DFT results

crystal & system & theory & q_IAO(central Ge) [e] & IAO-derived partial atomic charge on the Ge being displaced [e] \\
\hline
second intermediate in the aqueous cleavage of the Ge-Ge bond of Ge(GeH3)(OH)F-GeH3 (a cluster model of germanium) by HF & 3 further explicit waters, etchant at 1 mol/L, associative path; at this point: with the bond broken and a new group on the center & ωB97M-V/SMD//B3LYP-D4 & 1.44 & -0.32 \\